We ran rev-vdW-DF2 on L12 Zr₃Al and found that its E_form is -0.31 eV/atom.
We ran rev-vdW-DF2 on CdI2-type titanium(II) chloride [P3̄m1, #164] and found that its E_form is -1.62 eV/atom. Experimentally, it has a formation enthalpy of -123 kcal/mol (298 K).
We ran r²SCAN0 on Bi2Ge3O9 [P63/m] and found that its E_form is -1.65 eV/atom.
When cementite (triiron carbide) [Pnma, #62] is calculated with vdW-DF-cx, the E_form is -0.03 eV/atom. In the lab, it shows a formation enthalpy of 25.1 kJ/mol, or 0.065 eV/atom (298 K).
When lanthanum hexaboride [Pm3̄m, #221] is calculated with HSE06+D3, the E_form is -0.64 eV/atom. Measurements on it find a formation enthalpy of -400.4 kJ/mol, or -0.5928 eV/atom (298 K, solution calorimetry in Pt).
We ran HSE06+D3 on BaSm₂Ti₄O₁₂ [Pm, #6] and found that its E_form is -3.43 eV/atom.
We ran HSE06+D3 on GdAgGe [P6̄2m, #189] and found that its E_form is -0.77 eV/atom.
When hexagonal tantalum disilicide is calculated with BLYP, the E_form is -0.14 eV/atom. As measured, it has a formation enthalpy of -28 kcal/mol (approximate value).
We ran optB88-vdW on CdCl2-type cobaltous chloride and found that its E_form is -0.80 eV/atom. As measured, CoCl2 (R-3m) has a formation enthalpy of -313 kJ/mol, or -1.08 eV/atom (CdCl2 type).
We ran BLYP on Th3P4-type trizirconium tetranitride and found that its E_form is -1.43 eV/atom.
When BiCdO₂Cl [P2₁/m, #11] is calculated with vdW-DF3-opt2, the E_form is -1.35 eV/atom.
We ran BEEF-vdW on ferberite (ferrous tungstate) and found that its E_form is -1.80 eV/atom. When FeWO4 (P2/c) is measured, the formation enthalpy is -1155 kJ/mol, or -1.9951 eV/atom (298 K).